DFT results

1. argutite (GeO2), As–N complex (As_Ge–N_O), charge state 0, Cs symmetry: RPBE at r2SCAN's lattice d(N–As) at the defect 1.789 Å
2. zinc-blende GaAs (space group F-43m), interstitial N, charge -1, Cs symmetry: r2SCAN N–As bond length at the defect (64-site supercell, single k-point) 1.840 Å, total spin magnetic moment 0 Bohr magnetons